Compound  Symmetry  System  Method  Remark  Result
pyrochlore V$_{2}$Lu$_{2}$O$_{7}$  -  -  HSE06 hybrid DFT  -  ε$_{inf}$ 5.55; refr. index 2.36; Δn 0.000; electronic zero-frequency reflectivity R(0) 0.163; high-frequency polarizability α$_{∞}$ 17.5 Å³ per formula unit
BiGaCo$_{2}$Nb$_{2}$  #122  n-type conduction  r²SCAN+SOC  The undoped crystal's own electrons and holes change the coefficient by 10 μV/K or more up to 10¹⁹ per cm³ at 900 K, and the second set's often at heavier doping and lower temperature too. Those values hang on the gap, and on giving electrons and holes the same relaxation time. HSE06 gives these bands a gap of 1.25 eV  peak thermoelectric power factor per relaxation time at 300 K 19 ×10¹⁰ W/(m K² s); peak thermoelectric power factor per relaxation time at 600 K 47 ×10¹⁰ W/(m K² s); peak thermoelectric power factor per relaxation time at 900 K 66 ×10¹⁰ W/(m K² s)
ordered ZnGe$_{0.5}$Si$_{0.5}$N$_{2}$  #4  T/K = 600  r2SCAN meta-GGA  -  cutoff frequency for 50% of the phonon heat transport in 100 nm grains 98 cm⁻¹; cutoff frequency for 90% of the phonon heat transport in 100 nm grains 182 cm⁻¹
Sn$_{2}$Ca$_{3}$O$_{7}$  #36  -  r2SCAN meta-GGA  -  position of the strongest infrared absorption band 388 cm⁻¹; integrated molar absorption coefficient of the strongest IR band 903 km/mol; ΣI_IR 8570 km/mol; maximum polar LO phonon wavenumber 707 cm⁻¹
hexagonal GdCl$_{3}$  -  -  r²SCAN and HSE06  -  position of the strongest infrared absorption band 143 cm⁻¹; integrated molar absorption coefficient of the strongest IR band 375 km/mol; ΣI_IR 734 km/mol; maximum polar LO phonon wavenumber 253 cm⁻¹
SrGa2Te4  I422  electrons  r²SCAN+SOC  The undoped crystal's own electrons and holes change the coefficient by 10 μV/K or more up to 10¹⁸ per cm³ at 600 K and up to 10¹⁹ at 900 K, and the second set's often at heavier doping and lower temperature too. Those values hang on the gap, and on giving electrons and holes the same relaxation time. r2SCAN usually makes a gap too narrow. HSE06 gives these bands a gap of 0.71 eV  peak thermoelectric power factor per relaxation time at 300 K 1.9 ×10¹⁰ W/(m K² s); peak thermoelectric power factor per relaxation time at 600 K 5.2 ×10¹⁰ W/(m K² s); peak thermoelectric power factor per relaxation time at 900 K 9.2 ×10¹⁰ W/(m K² s)
RuMgCa$_{2}$O$_{6}$  #14  T/K = 300  r2SCAN meta-GGA  -  cutoff frequency for 50% of the phonon heat transport in 100 nm grains 91 cm⁻¹; cutoff frequency for 90% of the phonon heat transport in 100 nm grains 240 cm⁻¹
rock-salt TiC  Fm-3m  at 600 K  r2SCAN meta-GGA  metallic, and in good metals electrons carry most of the heat; by r2SCAN, their part is 63 W/(m K) at 300 K; the lattice part leaves out scattering by electrons, so may be too high  phonon thermal conductivity 34 W/m·K; κ$_{lat}$ without phonon-isotope scattering 35 W/m·K; lattice thermal conductivity κ$_{L}$ for 100 nm grains 25 W/m·K; lattice component of thermal diffusivity 9.2 mm²/s; isochoric heat capacity per unit volume 3.68 MJ/(m³ K); heat-capacity-weighted anharmonic phonon linewidth as a percentage of frequency 1.0